DFT results

r²SCAN gives the nickel hafnium sulfide NiHf$_3$S$_6$ in P31m a volume of 20.0 Å³/atom.
r²SCAN predicts that the manganese aluminum telluride Mn$_2$AlTe$_4$ in Fd$\bar{3}$m has a volume of 28.3 Å³/atom.
r²SCAN gives Zr$_{10}$ON$_{10}$ in P3m1 a volume of 12.2 Å³/atom.
r2SCAN+D4 gives Cu3Pt2RhTe6 in P-31m a volume of 21.4 Å³/atom.